Ca$_{2}$SnZrO$_{6}$ in Fm$\bar{3}$m, no. 225; rigid-ion Morse (force field) (remark: without LO-TO splitting); highest Γ-point phonon frequency: 990 1/cm
MnFe3 in P4/mmm; PBEsol; lowest zone-center optical phonon frequency (negative if imaginary): 207.5 1/cm
Al3BP4 in Cm; PBE; calculated energy band gap: 0.83 eV
Pb4SSe3 in P-6m2; LDA; hole effective mass m$_{h}$* harmonically averaged over directions: 0.245 m0
β-GaS in P63/mmc; LDA; lowest zone-center optical phonon frequency (negative if imaginary): 20.64 1/cm
TiMoS$_{4}$ in P$\bar{6}$m2, no. 187, -1% uniaxial strain along [1-100]; rev-vdW-DF2; calculated energy band gap: 0.00 eV
AlGa$_{3}$O$_{6}$ in R$\bar{3}$, no. 148; MACE-MPA-0 (machine-learned potential); atomic volume: 9.7 Å³/atom
fluorite-type AuGa$_{2}$; RPBE; formation energy per atom: -0.24 eV per atom
NbWMo in P3m1, no. 156, at 4 GPa; r²SCAN; density of states within about 0.2 eV of the Fermi energy: 0.458 states/eV per atom; Fermi-surface average of v$_{F}$: 8.164 10⁵ m/s
InGaBi$_{2}$ in P4/mmm, no. 123; LAK (remark: doubtful: it includes the strain energy of another functional's geometry); formation energy per atom: 0.28 eV per atom
Hf$_{3}$Ge$_{2}$SiN$_{8}$ in Pm, no. 6; mBJ; average electron effective mass: 0.51 m0
CaTiO$_{3}$ (calcium titanium trioxide) in Pm$\bar{3}$m, no. 221; PBEsol; calculated min. direct gap: 2.264 eV; vs observed: CaTiO3 (orthorhombic perovskite, Pnma): smallest direct gap = 3.5 eV (Gamma-Gamma, approximate)
NiAs-type zirconium monotelluride; LDA; lowest zone-center optical phonon frequency (negative if imaginary): 131.3 1/cm
WMoS$_{3}$Se in P3m1, no. 156; PBE+D3(BJ); a: 3.179 Å; c lattice constant: 24.53 Å; ρ$_{calc}$: 7.036 g/cc; average nearest-neighbor distance ⟨d$_{NN}$⟩: 2.435 Å; minimum distance from W to its nearest neighbors: 2.413 Å; maximum first-shell bond length around tungsten: 2.414 Å
FeCo2Pt in Pmm2; PBE; density of states within about 0.2 eV of the Fermi energy: 0.886 states/eV per atom; Fermi-surface average of v$_{F}$: 2.655 10⁵ m/s; DOS spin polarization near E$_{F}$: -59.13 %; maximum local spin moment: 2.713 μ_B
In$_{2}$O (diindium monoxide) in Pn$\bar{3}$m, no. 224; PBEsol (remark: without LO-TO splitting); highest Γ-point phonon frequency: 314 1/cm